{"formula": "AlGaAs₂ (001) with a Zr₂Pd overlayer", "xc": "r²SCAN with HSE06 band edges", "remark": "this method failed its lab check", "n-type barrier height [eV]": 0.76, "p-type barrier height [eV]": 0.98}
{"formula": "I4/mmm SnF4(001) on Pnma PrScO3(101)", "xc": "r²SCAN+rVV10", "interface separation energy [J/m^2]": 1.51, "minimum interfacial distance [Å]": 1.97, "interfacial dipole shift [eV]": 2.76}
{"formula": "ζ-Fe2N-structured W₂C (101)–Cu (111) interface", "xc": "r²SCAN+rVV10", "work of interfacial separation per unit area [J/m^2]": 3.44, "work of adhesion (capped at twice the metal surface energy) [J/m^2]": 3.44, "interfacial distance [Å]": 1.76}
{"formula": "AlGaN₂ (0001) with a Mg₂Y overlayer", "xc": "DFT (r2SCAN)", "interface energy [J/m^2]": -0.55}
{"formula": "ilmenite-structured MgTiO₃ (0001)–TiN (001) interface", "xc": "r²SCAN+rVV10 with HSE06 band edges", "n-type barrier height [eV]": 0.75}
{"formula": "Si (001) with a Sr₅Si₃ overlayer, with segregated F", "xc": "r²SCAN with HSE06 band edges", "remark": "this method failed its lab check", "n-type barrier height [eV]": 0.35, "p-type barrier height [eV]": 0.77}
{"formula": "Pm-3m FeNi3(110) on Fm-3m GeTe(110)", "xc": "r²SCAN+rVV10", "minimum interfacial distance [Å]": 2.25, "interfacial dipole shift [eV]": 0.19}
{"formula": "interstitial oxygen segregated at the NiSi₂(110)/Si(110) interface", "case": "incorporated dose: 1.59x10^14 at/cm2", "xc": "DFT (r2SCAN)", "remark": "an idealized interface; this method failed its lab check", "energy difference, interstitial in the Si interior minus principal interface site [eV]": 0.04, "energy change on moving from the main interface site to an interstitial site in the interface [eV]": 0.00, "E(interstitial in NiSi₂ bulk) − E(main interface site) [eV]": 1.62}
{"formula": "Fm-3m TaN(100) on P63cm GdInO3(10-10)", "xc": "r²SCAN+rVV10", "remark": "this method failed a lab check: work of separation", "interface separation energy [J/m^2]": 2.69}
{"formula": "α-Ga₂O₃ (112̄0) with a Pd overlayer", "xc": "DFT (r2SCAN)", "interface energy [J/m^2]": 1.93}
{"formula": "Si (001) with a Ta₅Si₃ overlayer, with segregated Sb", "xc": "DFT (r2SCAN)", "interface energy [J/m^2]": 1.64}
{"formula": "P63/mmc RhTe(10-10) on P42/mnm TaO2(100)", "xc": "r²SCAN+rVV10", "interface separation energy [J/m^2]": 0.29, "minimum interfacial distance [Å]": 2.94, "contact potential difference Φ(RhTe) − Φ(TaO₂) [eV]": 0.07}